Compound, System, Theory, Remark, Ground-state q_Bader(Ir) [e], "Bader atomic charge q(Ir) in the core-hole final state, hole charge counted [e]"
Ir(111) surface with a 1/4 ML (2×2) oxygen overlayer in fcc hollow sites, "surface Ir atom (bonded to 9 Ir, and to Cl of the adsorbate; 1.2 Å below the adsorbate-free surface's top heavy atom) beside intact adsorbed Si2Cl6, adsorbed at a surface density of 0.98 × 10¹⁴ per cm²", r2SCAN on r2SCAN+rVV10 geometries, "at best metastable, as a reacted form is lower", 0.01, -0.15